Formula  System  Theory  Remark  Segregation energy relative to a substitutional site in bulk Ru (negative = favorable segregation) [eV]
Si at the coincidence interface of Ru(0001) with Al-terminated α-Al2O3(0001)  substitutional solute on the Ru sublattice at 1.0 Å from the interfacial plane, 0.76 nm² per solute, 3:1 supercell matching, rotation 30°, in-plane strain in Al2O3 of -1.6% and -1.6%  r2SCAN  not checked against measurements; an idealized interface, with no sites tried inside the Al2O3; the cell's two interfaces act on each other across the thin layer  -0.58